DFT results

According to r2SCAN+rVV10, MgSc4Te4Se (#160) has a net moment of 0.00 μB per atom. According to r2SCANh, cadmium antimonide (CdSb2) (#98) has a net moment of 0.00 μB per atom. According to r2SCAN+rVV10, Pt4SnGe3Te4 (#146) has a net moment of 0.00 μB per atom. According to r²SCAN, rubidium tin oxide (Rb2Sn2O3) (#199) has a net moment of 0.00 μB per atom. At the HSEsol level, cadmium diphosphide (#20) shows a net moment of 0.00 μB per atom. At the r²SCAN level, scandium zirconium oxide (Sc7ZrO4) (#160) shows a net moment of 0.00 μB per atom. According to GGA-PBEsol, barium technetium boride (BaTc2B2) (#139) has a net moment of 0.00 μB per atom. According to r2SCAN+rVV10, Tl5SrTiNbSe8 (#18) has a net moment of 0.00 μB per atom. At the r²SCAN level, ZnCoRhO4 (Imma) shows a net moment of 0.00 μB per atom. According to r²SCAN, tantalum vanadium cobalt silicide (TaVCo2Si2) (#31) (remark: the magnetic order is undecided) has a net moment of 0.00 μB per atom. According to r²SCAN, magnesium titanium oxide (Mg2TiO3) (#194) has a net moment of 0.00 μB per atom. According to r²SCAN, strontium rhodium boride (SrRh3B2) (#191) has a net moment of 0.00 μB per atom. According to r2SCAN+rVV10, CdGa4As2Se4 (C222) has a net moment of 0.00 μB per atom. According to r²SCAN, LiB2C2 (#58) has a net moment of 0.00 μB per atom. At the r²SCAN level, intermetallic SmPd5Ag4 (#115) (remark: 4f moments left out) shows a net moment of 0.00 μB per atom. At the r2SCAN+U level, silver copper oxide (Ag3CuO2) (#166) shows a net moment of 0.00 μB per atom. According to rev-vdW-DF2, LiMg2SbP (P3m1) has a net moment of 0.00 μB per atom. At the r2SCAN+U level, strontium hafnium vanadium oxide (SrHfV2O8) (#14) shows a net moment of 0.00 μB per atom. According to r²SCAN, SrPd3Ag2 (P6/mmm) has a net moment of 0.00 μB per atom. At the r²SCAN level, cesium barium antimonide (CsBaSb) (#189) shows a net moment of 0.00 μB per atom. According to r2SCANh, Na2Zn4W4SiO16F6 (C2/m) has a net moment of 0.00 μB per atom. According to r2SCAN+rVV10, zinc zirconium telluride (ZnZrTe) (#129) has a net moment of 0.13 μB per atom. At the r²SCAN level, CuBS2 (P-4m2) shows a net moment of 0.00 μB per atom. At the r²SCAN level, Mo4Al3Ge5 (P3212) (remark: the magnetic order is undecided) shows a net moment of 0.03 μB per atom.